Relaxed structures from a DFT study of these cases:
- N on O's site with added H near the interface of amorphous HfO2 on amorphous InGaZn4O7
- N on O's site near the interface of amorphous HfO2 on amorphous InGaZn4O7

They can include metastable forms and reference structures, such as a clean host or a free molecule. Learned potentials proposed many of the starting structures, and made any amorphous part.

A periodic cell (Ga11HHf40In11NO156Zn44, charge +5, net moment 1 μB), relaxed in HSE06:
264
Lattice="11 0 0 0 11 0 0 0 26.5684" pbc="T T T"
O 4.427 8.64 0.102
O 2.942 6.512 0.636
O 10.904 7.174 0.567
In 1.549 2.541 0.813
O 6.776 8.933 0.853
O 9.683 9.563 0.885
Zn 0.184 10.821 1.041
Zn 7.348 7.009 1.196
O 6.147 5.503 1.325
Zn 5.93 1.789 1.427
O 1.336 4.485 1.449
Zn 2.881 8.389 1.443
O 1.881 9.989 1.485
O 5.276 10.886 1.495
In 7.957 10.55 1.594
O 10.913 1.62 1.976
Zn 4.403 6.016 1.977
Zn 3.365 0.084 2.082
Zn 10.155 7.955 2.219
O 7.841 1.473 2.253
O 2.69 1.871 2.42
O 5.433 3.169 2.637
Ga 9.345 2.383 2.741
O 8.906 4.137 2.688
Zn 6.926 4.331 2.73
O 8.417 7.259 2.806
Zn 5.404 9.233 2.802
O 4.228 7.777 2.874
Zn 1.469 5.146 3.222
O 3.46 5.394 3.612
O 7.061 9.97 3.571
Zn 1.02 1.827 3.672
In 3.751 3.209 3.749
O 0.11 6.474 3.661
O 10.283 9.147 3.928
O 4.077 10.515 3.94
In 9.046 5.702 4.146
Zn 5.827 0.313 4.444
O 1.739 3.496 4.425
O 9.979 1.856 4.475
Zn 8.242 8.697 4.499
O 7.097 4.871 4.643
Ga 3.617 6.994 4.638
O 2.208 8.319 4.579
Zn 10.18 10.931 4.704
Ga 0.423 7.912 4.771
O 1.341 0.301 5.048
O 5.015 2.068 5.081
Ga 2.779 10.007 5.102
Zn 6.377 3.362 5.509
O 8.284 7.176 5.706
O 5.07 7.377 5.7
Zn 1.042 4.644 5.911
O 10.045 4.934 5.877
Zn 9.576 3.034 6.077
Zn 6.53 6.132 6.104
O 8.921 10.373 6.082
O 2.408 6.033 6.264
O 6.034 10.853 6.41
Ga 1.216 1.335 6.608
O 0.1 7.865 6.571
Zn 4.702 1.327 6.831
O 7.778 2.4 6.754
Zn 5.392 8.969 6.755
O 3.352 9.513 6.814
Ga 7.732 0.488 6.923
O 0.467 2.955 6.931
O 5.376 4.463 6.94
In 9.461 6.512 7.35
Zn 10.227 9.507 7.322
O 2.869 1.124 7.394
Zn 3.708 5.224 7.496
Zn 1.964 7.58 7.538
O 0.173 0.228 7.67
O 7.619 5.501 8.079
In 6.623 3.616 8.441
O 6.376 8.306 8.405
Ga 2.662 10.424 8.355
O 5.207 2.014 8.628
O 7.731 0.232 8.729
Zn 0.601 3.828 8.737
O 9.463 8.358 8.747
O 10.684 5.536 8.77
O 3.489 6.835 8.84
O 1.511 9.042 8.807
O 2.587 4.074 8.961
Zn 3.295 2.286 9.248
Ga 0.229 0.853 9.401
Zn 4.628 8.298 9.419
Zn 5.806 0.422 9.528
O 4.201 10.201 9.515
In 6.699 6.417 9.702
In 7.798 9.301 9.736
O 2.044 0.744 9.793
O 10.629 2.501 9.815
O 5.305 4.845 10.157
In 0.008 8.88 10.279
Zn 8.307 1.28 10.442
O 7.346 3.02 10.446
In 3.243 5.511 10.433
O 10.106 10.836 10.399
Ga 10.282 5.881 10.503
O 8.418 6.059 10.923
O 5.921 7.96 10.917
O 6.938 10.893 11.04
O 0.517 7.073 11.15
O 4.024 1.85 11.329
Zn 5.509 3.224 11.319
In 3.268 10.791 11.34
O 8.941 8.83 11.487
Zn 8.428 4.18 11.61
O 10.424 4.451 11.701
Zn 10.709 2.5 11.763
O 1.513 9.742 11.804
O 2.306 4.533 12.074
O 3.63 6.88 12.173
Zn 2.571 2.644 12.336
Zn 9.445 10.532 12.276
O 9.053 1.488 12.478
Zn 8.333 7.352 12.524
Zn 1.963 7.966 12.467
Ga 5.084 7.942 12.629
O 4.601 9.823 12.734
Zn 6.479 10.484 12.813
O 0.964 1.663 12.978
Zn 0.529 5.305 13.087
O 5.174 3.967 13.225
Zn 3.492 5.281 13.44
O 6.557 7.051 13.406
O 8.204 4.047 13.549
Zn 1.087 10.627 13.671
O 6.039 1.088 13.933
Zn 6.582 5.133 13.867
O 9.521 6.606 13.886
O 1.293 6.884 13.95
O 10.212 9.888 13.988
Ga 8.601 2.329 14.096
O 2.937 2.619 14.335
O 2.336 9.268 14.33
O 7.32 9.552 14.275
Zn 10.728 8 14.447
O 10.882 4.054 14.595
Hf 4.85 2.592 14.727
O 4.602 8.029 14.814
Zn 4.079 9.97 14.834
N 6.919 1.683 14.864
Hf 1.008 2.407 15.019
Hf 9.317 5.196 15.316
O 3.119 5.572 15.264
O 9.703 1.581 15.429
Hf 8.861 10.266 15.437
O 1.229 0.496 15.537
Hf 2.562 7.574 15.542
Hf 6.643 7.835 15.475
O 7.303 5.839 15.563
O 7.246 0.84 15.972
O 4.431 0.804 16.104
O 8.59 8.323 16.099
O 8.249 3.72 16.249
O 5.072 3.899 16.163
O 0.689 8.149 16.266
H 3.59 0.916 16.598
O 1.804 3.27 16.72
O 5.941 9.362 16.828
O 10.123 10.034 16.943
O 3.031 9.217 16.952
Hf 3.307 4.741 17.089
O 9.818 6.001 17.066
O 5.733 6.806 17.086
Hf 1.28 10.325 17.165
Hf 8.867 2.18 17.414
Hf 6.652 4.871 17.401
O 3.071 6.708 17.544
Hf 10.156 7.943 17.584
Hf 5.896 0.238 17.657
Hf 4.598 8.155 18.004
O 2.148 0.85 18.106
O 10.229 3.535 18.214
O 10.47 1.057 18.264
O 7.784 0.458 18.401
O 7.328 3.085 18.417
O 4.838 4.567 18.495
Hf 0.995 2.422 18.554
O 7.711 5.975 18.79
O 8.77 8.698 18.915
O 0.428 9.321 18.855
O 4.824 10.073 18.905
O 5.229 1.648 19.148
O 2.285 4.148 19.093
O 0.15 6.639 19.196
Hf 9.525 5.188 19.272
Hf 9.479 10.612 19.477
O 5.537 7.591 19.774
Hf 4.191 3.493 20.086
Hf 7.18 2.197 20.341
Hf 1.595 5.698 20.346
Hf 7.622 7.746 20.267
Hf 4.384 0.161 20.51
O 0.629 2.198 20.532
O 8.575 3.811 20.535
O 8.967 1.273 20.572
O 2.643 7.535 20.632
O 2.431 10.555 20.632
Hf 1.204 9.008 20.675
O 10.846 4.733 20.879
O 3.357 1.891 21.041
O 8.925 6.5 21.012
O 5.868 3.578 21.117
O 10.831 10.497 21.082
O 8.329 9.621 21.205
O 6.215 0.603 21.312
O 3.43 4.982 21.29
Hf 9.947 2.814 21.615
Hf 4.66 7.483 21.662
O 4.7 9.567 21.798
Hf 1.604 1.006 21.876
O 10.963 7.976 22.069
O 6.678 8.08 22.128
O 1.322 5.889 22.437
O 7.79 2.562 22.631
O 5.748 5.977 22.585
Hf 10.062 5.991 22.622
Hf 6.582 10.114 22.635
Hf 9.874 9.882 22.845
O 1.648 3.12 22.903
O 1.575 9.664 22.918
O 10.82 1.226 22.97
Hf 6.518 4.164 23.013
Hf 2.837 4.587 23.237
O 10.216 3.99 23.275
O 3.552 7.361 23.357
Hf 1.507 7.674 23.538
O 8.273 10.911 23.525
O 4.593 3.548 23.641
O 8.201 5.531 23.55
O 2.563 0.904 23.682
O 8.86 8.237 23.734
Hf 7.049 7.18 24.086
O 5.703 0.655 24.182
O 6.037 8.979 24.437
O 10.896 6.76 24.544
Hf 7.71 1.51 24.646
Hf 0.406 2.534 24.554
O 10.775 9.715 24.726
Hf 4.069 1.914 24.844
O 2.378 5.761 24.848
Hf 1.849 10.468 24.926
O 7.137 3.571 24.971
Zn 9.067 4.155 24.999
O 9.477 2.113 25.168
O 5.582 6.131 25.217
O 2.156 8.482 25.287
O 2.36 2.992 25.461
Hf 3.897 7.183 25.471
Hf 9.821 8.188 25.686
O 3.639 0.091 25.805
O 10.921 4.162 25.786
O 0.85 0.932 25.986
O 8.074 7.238 25.962
Hf 5.509 10.237 25.997
O 7.264 0.353 26.275
Zn 5.872 4.403 26.274
O 5.084 2.591 26.402
Hf 1.052 5.695 26.448

A periodic cell (Ga11Hf40In11NO156Zn44, charge +5), relaxed in r2SCAN:
263
Lattice="11 0 0 0 11 0 0 0 26.5684" pbc="T T T"
O 4.41 8.637 0.111
O 10.914 7.192 0.595
O 2.938 6.541 0.655
In 1.574 2.605 0.78
O 6.774 9.036 0.934
O 9.728 9.582 0.909
Zn 7.321 7.173 1.147
Zn 0.176 10.875 1.057
O 6.171 5.595 1.286
Zn 2.874 8.43 1.426
O 1.886 10.034 1.423
O 5.189 0.046 1.517
Zn 5.868 1.874 1.464
O 1.355 4.528 1.473
In 7.989 10.594 1.583
Zn 4.407 6.005 1.944
O 10.905 1.665 1.959
Zn 3.338 0.118 2.138
O 7.801 1.536 2.237
Zn 10.162 8.009 2.227
O 2.662 1.928 2.437
Zn 5.561 9.248 2.536
O 5.391 3.326 2.614
O 8.921 4.187 2.62
Ga 9.325 2.421 2.702
Zn 6.949 4.415 2.669
O 8.419 7.297 2.808
O 4.314 7.841 2.822
Zn 1.472 5.176 3.265
O 3.449 5.477 3.633
O 7.087 10.026 3.606
Zn 0.995 1.882 3.667
O 0.117 6.505 3.671
In 3.743 3.246 3.783
O 10.289 9.171 3.95
O 4.025 10.552 3.969
In 9.079 5.716 4.108
Zn 5.792 0.262 4.421
O 9.955 1.893 4.448
Zn 8.218 8.687 4.426
O 1.732 3.53 4.481
Ga 3.703 7.154 4.472
O 7.128 4.887 4.609
O 2.219 8.347 4.561
Zn 10.153 10.966 4.668
Ga 0.436 7.933 4.794
O 1.309 0.33 5.042
O 5.04 2.06 5.065
Ga 2.753 10.047 5.133
Zn 6.396 3.365 5.445
O 8.262 7.218 5.7
O 10.022 4.928 5.878
O 4.945 7.27 5.856
Zn 1.021 4.617 6.004
Zn 9.53 3.032 6.054
Zn 6.605 6.133 6.077
O 8.952 10.468 6.117
O 6.001 10.821 6.426
O 2.243 6.026 6.456
Ga 1.23 1.327 6.616
O 0.072 7.912 6.59
Zn 4.705 1.324 6.82
O 7.743 2.417 6.757
Zn 5.336 8.969 6.821
O 3.316 9.521 6.847
Ga 7.682 0.506 6.918
O 5.421 4.502 6.876
O 0.382 2.892 6.967
Zn 3.985 5.703 7.168
In 9.451 6.523 7.329
Zn 10.158 9.521 7.312
O 2.884 1.148 7.424
Zn 1.857 7.524 7.646
O 0.373 0.068 7.715
O 7.631 5.524 8.098
In 6.593 3.647 8.444
O 6.36 8.309 8.445
Ga 2.632 10.406 8.388
O 5.221 2.015 8.626
O 7.727 0.235 8.733
O 10.694 5.544 8.736
Zn 0.514 3.783 8.756
O 9.457 8.351 8.763
O 3.658 6.825 8.853
O 1.635 8.92 8.992
Zn 3.318 2.268 9.235
O 2.385 3.91 9.229
Ga 0.251 0.808 9.398
Zn 4.643 8.347 9.531
Zn 5.843 0.49 9.628
O 4.233 10.241 9.555
In 6.688 6.45 9.72
O 2.042 0.734 9.843
O 10.414 2.389 9.751
In 7.786 9.311 9.778
O 5.394 4.786 10.167
Zn 8.472 1.36 10.261
In 3.327 5.4 10.345
In 10.985 8.838 10.31
O 10.124 10.776 10.377
O 7.396 3.004 10.471
Ga 10.258 5.88 10.454
O 8.423 6.073 10.946
O 6.042 8.058 11.024
O 7.065 10.976 11.111
O 0.527 7.009 11.193
O 4.132 1.837 11.35
Zn 5.604 3.199 11.412
In 3.285 10.839 11.385
O 8.962 8.775 11.509
Zn 8.467 4.187 11.569
O 10.478 4.436 11.616
Zn 10.88 2.537 11.654
O 1.578 9.737 11.93
O 2.452 4.556 12.117
O 3.783 6.855 12.079
Zn 2.149 7.928 12.166
Zn 9.378 10.533 12.213
Zn 2.724 2.671 12.381
O 9.277 1.483 12.482
Zn 8.281 7.327 12.566
Ga 5.138 7.964 12.726
O 4.596 9.903 12.811
Zn 6.482 10.515 12.841
O 1.061 1.746 12.923
Zn 0.772 5.436 12.854
O 5.211 3.839 13.326
O 8.327 4.116 13.543
Zn 3.624 5.31 13.482
O 6.539 6.855 13.51
Zn 1.039 10.804 13.662
O 1.583 7.079 13.785
O 9.55 6.677 13.944
O 10.245 9.79 13.853
O 6.418 1.195 14.032
Ga 8.914 2.436 13.954
Zn 6.6 4.952 14.001
Zn 10.956 7.975 14.235
O 7.226 9.321 14.191
O 2.998 2.58 14.406
O 0.201 4.421 14.419
O 4.544 8.096 14.715
N 7.432 1.55 14.885
O 2.138 9.729 14.895
Zn 4.078 10.084 14.889
Hf 4.868 2.493 14.97
Hf 1.072 2.676 15.018
Hf 9.478 5.201 15.249
O 3.124 5.582 15.297
Hf 8.89 9.806 15.313
O 0.659 0.826 15.524
Hf 6.58 7.689 15.501
O 9.668 2.848 15.614
Hf 2.591 7.569 15.61
O 6.945 2.49 15.749
O 7.843 0.531 15.837
O 7.38 5.46 15.752
O 4.679 0.68 15.963
O 0.65 7.778 16.149
O 8.488 8.056 16.161
O 4.905 3.872 16.343
O 10.237 9.831 16.736
O 1.712 3.374 16.784
O 5.982 9.272 16.867
Hf 1.307 10.345 16.875
O 5.555 6.759 16.992
O 9.792 5.842 17.113
O 3.06 9.132 17.051
Hf 3.213 4.76 17.166
Hf 8.856 2.149 17.409
Hf 5.802 0.207 17.588
Hf 6.462 4.995 17.62
O 2.995 6.705 17.604
Hf 10.257 7.833 17.613
O 1.997 0.806 18.009
Hf 4.551 8.171 18.061
O 10.288 0.972 18.216
O 7.446 3.311 18.261
O 10.167 3.472 18.271
O 7.644 0.63 18.468
Hf 0.916 2.355 18.561
O 0.622 9.203 18.631
O 4.726 4.699 18.655
O 7.654 6.084 18.835
O 8.843 8.707 18.903
O 4.783 10.106 18.883
O 5.195 1.707 19.128
O 2.217 4.069 19.163
O 0.134 6.623 19.222
Hf 9.458 5.16 19.293
Hf 9.345 10.638 19.558
O 5.54 7.618 19.782
Hf 4.119 3.45 20.16
Hf 7.134 2.183 20.294
Hf 7.626 7.788 20.284
Hf 1.574 5.632 20.429
Hf 4.363 0.154 20.523
O 0.554 2.087 20.512
O 8.523 3.792 20.527
Hf 1.173 8.94 20.496
O 8.906 1.272 20.646
O 2.415 10.476 20.625
O 2.64 7.486 20.66
O 10.797 4.705 20.892
O 8.912 6.513 21.017
O 10.797 10.413 20.99
O 3.305 1.831 21.08
O 5.855 3.568 21.098
O 8.23 9.67 21.153
O 6.191 0.641 21.314
O 3.357 4.889 21.386
Hf 9.917 2.82 21.65
Hf 4.661 7.477 21.68
O 4.706 9.585 21.796
Hf 1.554 0.907 21.901
O 10.997 7.947 22.014
O 6.68 8.086 22.154
O 1.301 5.841 22.498
O 5.716 5.963 22.541
O 7.786 2.577 22.641
Hf 10.028 6.031 22.665
Hf 6.583 10.135 22.653
O 1.502 3.051 22.819
Hf 9.959 9.889 22.896
O 10.752 1.154 22.969
Hf 6.495 4.163 23.012
O 1.417 9.748 22.972
O 10.165 4.002 23.31
Hf 2.741 4.447 23.347
O 3.569 7.489 23.372
O 8.168 5.535 23.522
Hf 1.528 7.69 23.5
O 8.297 10.9 23.515
O 4.576 3.512 23.604
O 2.545 0.901 23.698
O 8.925 8.214 23.687
Hf 7.066 7.193 24.108
O 5.727 0.688 24.152
Hf 0.369 2.518 24.547
O 6.091 9.009 24.469
Hf 7.722 1.51 24.635
O 10.926 6.79 24.557
Hf 4.117 1.868 24.838
O 10.72 9.793 24.812
O 2.396 5.795 24.851
O 7.13 3.582 24.984
Zn 9.052 4.173 25.045
Hf 1.85 10.479 24.992
O 9.478 2.12 25.206
O 5.577 6.141 25.183
O 2.364 3.081 25.306
O 2.112 8.482 25.289
Hf 3.898 7.2 25.462
Hf 9.829 8.193 25.712
O 3.671 0.07 25.795
O 10.943 4.172 25.794
O 8.133 7.158 25.909
O 0.886 1.001 26.014
Hf 5.564 10.207 26.099
O 7.28 0.399 26.267
Zn 5.877 4.436 26.28
O 5.021 2.662 26.41
Hf 1.061 5.733 26.456

A periodic cell (Ga11Hf40In11NO156Zn44, charge +3), relaxed in r2SCAN:
263
Lattice="11 0 0 0 11 0 0 0 26.5684" pbc="T T T"
O 4.399 8.617 0.122
O 10.907 7.163 0.58
O 2.936 6.505 0.657
In 1.538 2.549 0.819
O 6.76 9.005 0.935
O 9.714 9.55 0.871
Zn 0.179 10.822 1.039
Zn 7.32 7.144 1.141
O 6.167 5.571 1.301
O 5.18 0.016 1.515
Zn 5.878 1.839 1.469
O 1.325 4.495 1.486
Zn 2.868 8.399 1.452
O 1.865 9.99 1.506
In 7.981 10.552 1.589
O 10.882 1.621 1.976
Zn 4.407 5.999 1.962
Zn 3.335 0.084 2.147
Zn 10.14 7.97 2.213
O 7.801 1.495 2.252
O 2.648 1.887 2.46
Zn 5.547 9.193 2.549
O 5.374 3.294 2.6
Ga 9.31 2.393 2.736
O 8.889 4.156 2.677
Zn 6.918 4.395 2.706
O 8.399 7.282 2.808
O 4.272 7.812 2.841
Zn 1.459 5.169 3.26
O 3.44 5.444 3.629
O 7.067 9.999 3.602
Zn 0.985 1.845 3.682
O 0.091 6.483 3.666
In 3.727 3.232 3.776
O 10.274 9.157 3.922
O 4.018 10.544 3.974
In 9.026 5.722 4.142
Zn 5.784 0.251 4.416
O 9.948 1.869 4.477
O 1.709 3.512 4.462
Ga 3.686 7.093 4.54
Zn 8.2 8.695 4.486
O 7.07 4.888 4.643
O 2.204 8.317 4.569
Zn 10.145 10.936 4.684
Ga 0.414 7.923 4.774
O 1.285 0.298 5.051
O 5.021 2.055 5.054
Ga 2.743 10.019 5.124
Zn 6.364 3.36 5.482
O 8.253 7.195 5.712
O 5.049 7.37 5.733
O 10.003 4.931 5.885
Zn 0.993 4.649 5.951
Zn 9.534 3.035 6.081
Zn 6.517 6.128 6.136
O 8.906 10.387 6.086
O 2.302 6.005 6.378
O 5.999 10.845 6.419
Ga 1.188 1.337 6.608
O 0.073 7.891 6.572
O 7.746 2.406 6.748
Zn 4.679 1.327 6.808
Zn 5.37 8.975 6.762
O 3.322 9.499 6.828
Ga 7.698 0.49 6.915
O 0.412 2.944 6.946
O 5.343 4.454 6.926
Zn 10.195 9.519 7.321
O 2.849 1.132 7.388
In 9.444 6.526 7.354
Zn 3.684 5.222 7.479
Zn 1.936 7.561 7.569
O 0.177 0.206 7.685
O 7.588 5.511 8.058
O 6.368 8.306 8.395
Ga 2.647 10.423 8.36
In 6.589 3.615 8.451
O 5.189 2.001 8.61
O 7.723 0.243 8.726
Zn 0.61 3.833 8.736
O 10.679 5.534 8.765
O 9.45 8.36 8.753
O 1.518 9.018 8.831
O 3.521 6.834 8.851
O 2.58 4.063 8.977
Zn 3.3 2.287 9.275
Ga 0.22 0.858 9.407
Zn 4.628 8.309 9.429
Zn 5.805 0.44 9.546
O 4.204 10.209 9.507
In 6.684 6.422 9.712
O 2.037 0.74 9.802
O 10.618 2.513 9.808
In 7.78 9.301 9.755
O 5.318 4.82 10.166
In 0.001 8.874 10.299
Zn 8.329 1.282 10.438
In 3.245 5.514 10.448
O 10.081 10.845 10.396
O 7.358 3.012 10.451
Ga 10.298 5.875 10.507
O 8.429 6.062 10.918
O 5.935 7.992 10.934
O 6.946 10.901 11.048
O 0.562 7.047 11.141
O 4.044 1.853 11.299
Zn 5.545 3.221 11.386
In 3.272 10.786 11.354
O 8.963 8.825 11.506
Zn 8.439 4.178 11.604
O 10.446 4.447 11.705
Zn 10.753 2.505 11.755
O 1.498 9.725 11.798
O 2.322 4.515 12.091
O 3.654 6.862 12.196
Zn 2.603 2.621 12.345
Zn 9.448 10.546 12.284
O 9.097 1.503 12.466
Zn 8.32 7.348 12.533
Zn 1.996 7.963 12.468
Ga 5.084 7.96 12.674
O 4.617 9.851 12.727
Zn 6.495 10.483 12.827
O 0.984 1.641 12.967
Zn 0.598 5.284 13.074
O 5.191 3.909 13.251
Zn 3.581 5.194 13.449
O 6.56 7.016 13.403
O 8.25 4.079 13.538
Zn 1.112 10.629 13.667
O 6.206 1.188 13.812
Zn 6.574 5.081 13.888
O 9.525 6.634 13.886
O 1.308 6.877 13.941
O 10.236 9.892 13.976
Ga 8.701 2.371 14.086
O 2.946 2.638 14.323
O 2.371 9.264 14.299
O 7.324 9.53 14.268
Zn 10.756 8.006 14.426
O 10.921 4.075 14.58
N 7.016 1.75 14.826
Hf 4.839 2.425 14.831
O 4.63 8.073 14.787
Zn 4.065 10.051 14.927
Hf 1.023 2.404 15.037
Hf 9.351 5.215 15.308
O 3.161 5.572 15.251
O 9.815 1.642 15.417
Hf 8.879 10.246 15.43
O 1.274 0.483 15.525
Hf 2.591 7.566 15.514
Hf 6.651 7.821 15.475
O 7.322 5.84 15.556
O 4.616 0.698 15.951
O 7.371 0.828 15.978
O 8.606 8.322 16.104
O 8.273 3.737 16.231
O 5.07 3.844 16.171
O 0.713 8.138 16.239
O 1.802 3.268 16.732
O 3.065 9.204 16.924
O 5.992 9.311 16.877
O 10.162 10.056 16.922
Hf 3.313 4.728 17.081
O 9.845 6.016 17.063
O 5.694 6.77 17.052
Hf 1.346 10.333 17.157
Hf 8.842 2.16 17.379
Hf 6.652 4.858 17.378
O 3.056 6.698 17.539
Hf 5.815 0.238 17.564
Hf 10.195 7.958 17.579
Hf 4.599 8.134 18.011
O 2.049 0.83 18.215
O 10.213 3.556 18.192
O 10.387 1.087 18.304
O 7.302 3.086 18.376
O 7.725 0.498 18.452
O 4.83 4.576 18.499
Hf 0.954 2.436 18.58
O 7.706 5.966 18.759
O 0.471 9.299 18.822
O 8.787 8.7 18.907
O 4.768 10.078 18.871
O 5.192 1.658 19.13
O 2.268 4.137 19.108
O 0.162 6.65 19.204
Hf 9.521 5.192 19.254
Hf 9.434 10.631 19.486
O 5.542 7.587 19.769
Hf 4.189 3.47 20.074
Hf 7.166 2.16 20.278
Hf 7.622 7.767 20.27
Hf 1.596 5.684 20.358
Hf 4.37 0.154 20.49
O 8.564 3.786 20.491
O 8.935 1.242 20.639
O 0.59 2.198 20.554
O 2.653 7.524 20.624
Hf 1.191 8.984 20.649
O 2.426 10.524 20.646
O 10.826 4.741 20.89
O 3.334 1.878 21.042
O 8.913 6.505 20.998
O 5.874 3.546 21.101
O 10.826 10.485 21.066
O 8.309 9.62 21.196
O 6.198 0.601 21.305
O 3.437 4.969 21.297
Hf 9.9 2.814 21.64
Hf 4.656 7.47 21.661
O 4.691 9.561 21.794
Hf 1.587 0.984 21.871
O 10.96 7.965 22.06
O 6.67 8.079 22.136
O 1.334 5.883 22.445
O 7.819 2.577 22.645
O 5.732 5.956 22.564
Hf 10.054 5.995 22.617
Hf 6.559 10.123 22.656
O 1.637 3.12 22.898
O 1.568 9.662 22.93
Hf 9.878 9.895 22.854
O 10.806 1.201 22.982
Hf 6.516 4.148 23
Hf 2.845 4.564 23.247
O 10.219 3.992 23.296
O 3.554 7.38 23.363
O 8.191 5.521 23.495
Hf 1.505 7.674 23.537
O 8.271 10.916 23.521
O 4.599 3.518 23.631
O 2.536 0.915 23.689
O 8.865 8.236 23.717
Hf 7.056 7.168 24.09
O 5.718 0.664 24.162
O 10.9 6.746 24.545
O 6.053 8.972 24.468
Hf 0.418 2.518 24.555
Hf 7.714 1.513 24.66
O 10.763 9.712 24.728
Hf 4.094 1.879 24.854
O 2.389 5.744 24.859
Hf 1.856 10.458 24.938
O 7.153 3.588 24.98
Zn 9.075 4.165 25.013
O 9.49 2.107 25.179
O 5.573 6.121 25.201
O 2.132 8.463 25.305
O 2.368 2.983 25.461
Hf 3.893 7.175 25.474
Hf 9.813 8.164 25.686
O 3.657 0.049 25.783
O 10.933 4.147 25.805
O 8.128 7.11 25.904
O 0.853 0.92 25.999
Hf 5.549 10.189 26.094
O 7.281 0.37 26.275
Zn 5.893 4.423 26.284
O 5.088 2.623 26.396
Hf 1.058 5.692 26.464
